We ran r²SCAN on diffusion of the Si vacancy along the Σ5 (210)[001] symmetric tilt grain boundary in fluorite NiSi2 (remark: not checked against measurements) and found that its ΔE_seg (reference: same defect in bulk NiSi2, negative = segregation favored) is 0.03 eV.

We ran PBEsol on diffusion of the Ni self-interstitial along the coincidence interface of Si-terminated NiSi2(111) with Ta-terminated WC-type TaN(0001) (matched at 7:12 surface cells, rotated by 10.9°, TaN strained by -1% and -1%) (remark: the same calculation in r2SCAN missed its lab check; an idealized interface) and found that its ΔE_seg (reference: same defect in bulk NiSi2, negative = segregation favored) is -1.72 eV.

When diffusion of the Ni vacancy along the coincidence interface of Si-terminated NiSi2(111) with Ti-terminated TiN(111) (matched at 7:12 surface cells, rotated by 10.9°, TiN strained by -2.8% and -2.8%) is calculated with r²SCAN (remark: this method missed its lab check; an idealized interface), the ΔE_seg (reference: same defect in bulk NiSi2, negative = segregation favored) is -0.40 eV.